Calculated properties

| Formula | Space group | Theory | Result |
|---|---|---|---|
| PaTi2O6 | P-31m | r2SCAN meta-GGA | formation energy -3.50 eV atom⁻¹ |
| Fr2AgPS4 | P-1 | r2SCAN+rVV10 | EFG Vzz (Ag) 10.2 ×10²¹ V/m²; quadrupole asymmetry parameter for silver 0.51; EFG Vzz (P) -1.01 ×10²¹ V/m²; quadrupole asymmetry parameter for phosphorus 0.78 |